Calculated properties

gas-phase ion-pair formation e⁻ + GeCl2(NMe2) → GeCl(NMe2)⁺ + Cl⁻ + e⁻ | r2SCAN-D4//ωB97X-D3(BJ) (remark: not checked against measurements) | thermochemical threshold energy at 0 K: 6.85 eV
process e⁻ + Sn(SH)₂ → Sn(SH) + SH⁻ (dissociative attachment, gas phase) | r2SCAN-D4//ωB97X-D3(BJ) (remark: not checked against measurements) | thermochemical threshold energy at 0 K: 0.88 eV
gas-phase dissociative ionization e⁻ + YCl2(NHMe) → YCl2 + NHMe⁺ (rearranged) + 2 e⁻ | CCSD(T)//ωB97X-D3(BJ) (remark: not checked against measurements) | thermochemical threshold energy at 0 K: 10.02 eV
dissociative attachment process e + MgF(NH₂) → F + Mg(NH₂)⁻ in the gas phase | r2SCAN-D4//ωB97X-D3(BJ) (remark: not checked against measurements) | thermochemical threshold energy at 0 K: 5.04 eV
electron-induced ion-pair dissociation of gaseous Rh(CO)₃ into CO⁺ and Rh(CO)₂⁻ | CCSD(T)//ωB97X-D3(BJ) (remark: not checked against measurements) | thermochemical threshold energy at 0 K: 13.13 eV
gas-phase dissociative electron attachment e⁻ + SiH3Et → SiH2Et⁻ + H | ωB97M-V//ωB97X-D3(BJ) (remark: not checked against measurements) | thermochemical threshold energy at 0 K: 2.69 eV
electron-impact ion-pair formation from gas-phase TiOF₂ giving TiF₂⁺ and O⁻ | B2GP-PLYP-D3(BJ)//ωB97X-D3(BJ) (remark: not checked against measurements) | thermochemical threshold energy at 0 K: 13.45 eV
gas-phase dissociative electron attachment e⁻ + nPrOH → nPr + OH⁻, parent molecule: 1-propanol | B2GP-PLYP-D3(BJ)//ωB97X-D3(BJ) (remark: not checked against measurements) | thermochemical threshold energy at 0 K: 2.15 eV
electron-attachment-induced O₂CH loss from gas-phase Ca(O₂CH)₂ giving Ca(O₂CH)⁻ | CCSD(T)//ωB97X-D3(BJ) (remark: not checked against measurements) | thermochemical threshold energy at 0 K: 5.07 eV
H⁻ production by DEA to gas-phase BeH₂ with BeH as the neutral fragment | PBE0-D3(BJ)//ωB97X-D3(BJ) (remark: not checked against measurements) | thermochemical threshold energy at 0 K: 3.18 eV
the gas-phase ion-pair formation e⁻ + Si(OMe) → Si⁻ + OCH3⁺ (rearranged) + e⁻ | CCSD(T)//ωB97X-D3(BJ) (remark: not checked against measurements) | thermochemical threshold energy at 0 K: 10.28 eV
gas-phase DI channel e⁻ + AsOI₂ → 2e⁻ + AsOI⁺ + I | B2GP-PLYP-D3(BJ)//ωB97X-D3(BJ) (remark: not checked against measurements) | thermochemical threshold energy at 0 K: 9.77 eV
the gas-phase dissociative electron attachment e⁻ + POCl2 → PCl2⁻ + O | CCSD(T)//ωB97X-D3(BJ) (remark: not checked against measurements) | thermochemical threshold energy at 0 K: 3.17 eV
Ge(SiH₃)⁺ + SiH₃ + 2e⁻ channel in electron ionization of gas-phase Ge(SiH₃)₂ | B2GP-PLYP-D3(BJ)//ωB97X-D3(BJ) (remark: not checked against measurements) | thermochemical threshold energy at 0 K: 9.97 eV
the gas-phase dissociative ionization e⁻ + AsH(OMe) → As(OMe)⁺ + H + 2 e⁻ | B2GP-PLYP-D3(BJ)//ωB97X-D3(BJ) (remark: not checked against measurements) | thermochemical threshold energy at 0 K: 10.68 eV
H⁻ production by DEA to gas-phase MoH(CO)₄ with Mo(CO)₄ as the neutral fragment | B2GP-PLYP-D3(BJ)//ωB97X-D3(BJ) (remark: not checked against measurements) | thermochemical threshold energy at 0 K: 1.00 eV
O⁺ fragment ion production via e⁻ + PtOF₂ → PtF₂ + O⁺ + 2e⁻ in the gas phase | PBE0-D3(BJ)//ωB97X-D3(BJ) (remark: not checked against measurements) | thermochemical threshold energy at 0 K: 16.31 eV
gas-phase dissociative ionization e⁻ + SnMe2(iPr) → SnMe2 + iPr⁺ + 2 e⁻ | PBE0-D3(BJ)//ωB97X-D3(BJ) (remark: not checked against measurements) | thermochemical threshold energy at 0 K: 8.69 eV
electron-impact ion-pair formation from gas-phase CoCl₂(AsH₃) giving CoCl(AsH₃)⁺ and Cl⁻ | CCSD(T)//ωB97X-D3(BJ) (remark: not checked against measurements) | thermochemical threshold energy at 0 K: 7.59 eV
the gas-phase dissociative electron attachment e⁻ + Rh(O2CH)2 → Rh(O2CH) + O2CH⁻ | ωB97M-V//ωB97X-D3(BJ) (remark: not checked against measurements) | thermochemical threshold energy at 0 K: 0.45 eV
gas-phase dissociative electron attachment e⁻ + Zr(OEt)3 → Zr(OEt)2 + OEt⁻ | B2GP-PLYP-D3(BJ)//ωB97X-D3(BJ) (remark: not checked against measurements; a ground state's spin is unsure) | thermochemical threshold energy at 0 K: 3.68 eV
Cl⁻ production by DEA to gas-phase HfCl₃(NH₂) with HfCl₂(NH₂) as the neutral fragment | PBE0-D3(BJ)//ωB97X-D3(BJ) (remark: not checked against measurements) | thermochemical threshold energy at 0 K: 1.70 eV
gas-phase ion-pair formation e⁻ + BCl2(dmp) → BCl(dmp)⁺ + Cl⁻ + e⁻, dmp: 3-dimethylaminopropyl | PBE0-D3(BJ)//ωB97X-D3(BJ) (remark: not checked against measurements) | thermochemical threshold energy at 0 K: 6.10 eV
gas-phase dissociative electron attachment e⁻ + GeMe(OMe)2 → GeMe(OMe) + OCH3⁻ | ωB97M-V//ωB97X-D3(BJ) (remark: not checked against measurements) | thermochemical threshold energy at 0 K: 0.57 eV
gas-phase ion-pair formation e⁻ + Si(allyl)H3 → Si(allyl)H2⁺ + H⁻ + e⁻ | B2GP-PLYP-D3(BJ)//ωB97X-D3(BJ) (remark: not checked against measurements) | thermochemical threshold energy at 0 K: 9.81 eV
the gas-phase dissociative electron attachment e⁻ + PtH → Pt⁻ + H | PBE0-D3(BJ)//ωB97X-D3(BJ) (remark: not checked against measurements) | thermochemical threshold energy at 0 K: 1.49 eV
O⁺ fragment ion production via e⁻ + CoOBr₂ → CoBr₂ + O⁺ + 2e⁻ in the gas phase | ωB97M-V//ωB97X-D3(BJ) (remark: not checked against measurements; unsure, as CCSD(T) disagrees) | thermochemical threshold energy at 0 K: 15.15 eV
the gas-phase dissociative ionization e⁻ + GeH(OMe)3 → GeH(OMe)2⁺ + OCH3 + 2 e⁻ | r2SCAN-D4//ωB97X-D3(BJ) (remark: not checked against measurements) | thermochemical threshold energy at 0 K: 10.71 eV
electron-impact ion-pair formation from gas-phase C₂H giving CH⁺ and C⁻, parent molecule: ethynyl radical | B2GP-PLYP-D3(BJ)//ωB97X-D3(BJ) (remark: not checked against measurements) | thermochemical threshold energy at 0 K: 17.09 eV
the gas-phase dissociative electron attachment e⁻ + Ir(C5Me5)(CO) → Ir(CO)⁻ + C5Me5 | PBE0-D3(BJ)//ωB97X-D3(BJ) (remark: not checked against measurements; a ground state's spin is unsure) | thermochemical threshold energy at 0 K: 2.11 eV
the gas-phase dissociative ionization e⁻ + Mo(C4H6)(CO)3 → Mo(CO)3 + 1,3-C4H6⁺ + 2 e⁻, ligand: butadiene | ωB97M-V//ωB97X-D3(BJ) (remark: not checked against measurements) | thermochemical threshold energy at 0 K: 11.09 eV
dissociative (e,2e) ionization of gas-phase InCl₂(NH₃) to NH₃⁺ and neutral InCl₂ | B2GP-PLYP-D3(BJ)//ωB97X-D3(BJ) (remark: not checked against measurements) | thermochemical threshold energy at 0 K: 10.92 eV